Computed values

r2SCAN+rVV10 run on amorphous InGaZnO₄ with a surface OH concentration of 6.9 × 10¹⁴ cm⁻², etch step HBr(g) → Br (held as an anion, near the surface but with no covalent bond to it) + H (on 1 O) (HBr splitting its H-Br bond, starting over Ga and O), surface unit cell of 1.16 nm² (remark: not checked against measurements; one patch of a glass that a learned potential made; other bonds change too; the surface is metastable, as it has a lower form) finished: E_product − E_reactants for the same dissociation (reactants separated, product the lowest in energy found and possibly bonded otherwise than written) = -2.05 eV
ωB97M-V//r2SCAN+rVV10 run on bare anatase TiO2(101), etch step *TiCl3 + HCl(g) → *TiCl3-Cl + H (on 1 O) (HCl splitting its H-Cl bond; once the site has reacted with 3 HCl), 1.16 nm² cell (remark: not checked against measurements; other bonds change too) finished: E_product − E_reactants for the same dissociation (reactants separated, product the lowest in energy found and possibly bonded otherwise than written) = -0.93 eV
RPBE//r2SCAN+rVV10 run on amorphous Al2O3 with 7.2 F per nm², etch step *AlF2 + HCl(g) → *AlF2-Cl + H (on 1 O) (HCl splitting its H-Cl bond), at a site with one Al that starts bonded to F at 1.65, F at 1.72, O at 1.79 and O at 1.82 Å, 1.11 nm² cell (remark: not checked against measurements; one patch of a glass that a learned potential made; one site of one small amorphous model; other bonds change too; the surface is metastable, as it has a lower form) finished: energy of the same dissociation (from the separated reactants to its lowest product found, which may be bonded otherwise than in the equation) = -1.37 eV